DFT results

When SrMg2Ag2Sn2 (space group R-3m) is calculated with r²SCAN, the mean atomic volume is 24.3 A^3/atom.
We ran r²SCAN on Sr2Pb3O8 (space group C2/m) and found that its mean atomic volume is 16.4 A^3/atom.